{"formula": "Si(100)-(2×1) with one OH and one H on each dimer, all OH on the same side of the dimer row, after replacing 3.4 OH per nm² by Cl", "case": "reaction OH(surface) + 1/2 Cl2(g) → Cl(surface) + 1/2 O2(g) + 1/2 H2(g), 1.18 nm² cell", "xc": "RPBE//r²SCAN+rVV10", "remark": "r2SCAN+rVV10 missed its lab check on metals", "average reaction energy from zero to this coverage [eV]": 1.27}